Simulation summary

When BaAg2Al [R-3m] is calculated with r2SCAN meta-GGA, the lattice constant a is 4.614 Å, the lattice constant c is 17.50 Å, the density is 5.867 g/cm³, the mean distance to the nearest neighbour is 2.879 Å and the shortest distance between two atoms is 2.707 Å.
We ran r2SCAN meta-GGA on GeNi2Sr (11-20) [R-3m, no. 166] (6.1 Å slab) and found that its theoretical band gap is 0.0 eV.
We ran r2SCAN meta-GGA on ordered Ta0.625Nb0.375Co [Cm, no. 8] and found that its density of states within about 0.4 eV of the Fermi level is 0.612 states/eV per atom and its energy of mixing from TaCo and NbCo in the Cmcm structure is 0.555 meV/atom.
We ran rVV10 on a sheet of Sc2CF2 [P-3m1] (4 layers) and found that its electron affinity is 4.1 eV.
We ran DFT (PBEsol) on Zn substituting for Al (site 2 of 2) in In3Al2As2Sb3 [Cm] (1 in 6) and found that its theoretical gap between filled and empty levels is 0.000 eV.
We ran HSE06 hybrid DFT on a neutral Si vacancy (site 1 of 3) in Ca2Pt3Si4Ti [P-4m2, no. 115] (40-atom supercell, referenced to the pure elements) (remark: doubtful: it includes the strain energy of another functional's geometry) and found that its formation energy is 1.3 eV.
When a film with its surfaces parallel to the (100) planes of BaPdRhSb2 (approximately 9 Å thick, indexed in the ordered unit cell, with Co on the outermost Rh sites) is calculated with DFT-LDA, the work function is 4.0 eV.
When As3Ca3Mg6PSb2 [P31m, no. 157] is calculated with HSE06 hybrid DFT, the formation energy is -1.0 eV per atom.
We ran r2SCAN meta-GGA on Co2P2Zr [P-3m1, no. 164] and found that its formation energy is -0.9 eV per atom.
We ran DFT-LDA on FeK3O2 [P41212, no. 92] and found that its theoretical gap between filled and empty levels is 0.347 eV.
When GeNiO3 (0001) [R-3, no. 148] (9.1 Å slab) is calculated with HSE06 hybrid DFT, the mean distance to the nearest neighbour is 1.883 Å, the distance between the film's outermost nuclei is 7.672 Å and the shortest distance between two atoms is 1.847 Å.
We ran rVV10 on a Cd atom occupying a Bi lattice site (next to 3 Bi) in Bi3STe2 [P-3m1, no. 164] (substituted fraction x = 1/18) (remark: doubtful: the moment doesn't fit the electron count, so bands are partly filled on this k-mesh) and found that its theoretical gap between filled and empty levels is 0.000 eV.